Calculated properties

At the r²SCAN+rVV10 level, Cs2NaCaBr5 in Cmc21 shows a zz component of the Na electric-field-gradient tensor in its principal axis system of 1.03 ×10²¹ V/m², a Na-site field-gradient asymmetry parameter of 0.74, an abs(C$_{Q}$) for Na of 2.59 MHz, a Na NQR frequency ν$_{NQR}$ (highest line) of 1.41 MHz, a zz component of the Ca electric-field-gradient tensor in its principal axis system of 1.32 ×10²¹ V/m² and a Ca-site field-gradient asymmetry parameter of 0.23.